## α-cristobalite SiO$_2$(101) with a single-silanol density of 4.9 nm⁻², reaction Ta-O-H* + SiCl4 → Ta-O-SiCl3* + HCl (next cycle's ligand exchange; following O-H* + TaCl5 → O-TaCl4* + HCl and then O-TaCl4* + H2O → O-TaCl3(OH)* + HCl and then O-TaCl3(OH)* + H2O → O-TaCl2(OH)2* + HCl and then O-TaCl2(OH)2* + H2O → O-TaCl(OH)3* + HCl and then O-TaCl(OH)3* + H2O → O-Ta(OH)4* + HCl; the grafted Ta is bonded to one O and one OH of the surface), simulation cell of area 1.63 nm²
transition-state theory on HSE06-D3(BJ)//r²SCAN+rVV10 results
remark: r2SCAN+rVV10 missed its lab check on barriers
log10 of the first-order rate constant in s⁻¹ for barrier crossing from the adsorbed state at 300 °C: 8.3
log10 of the first-order rate constant in s⁻¹ for barrier crossing from the adsorbed state at 400 °C: 9.1